Zr2VMo (Fm-3m) / TPSS (remark: not the ground state) / magnetization M: 0.73 μ_B/atom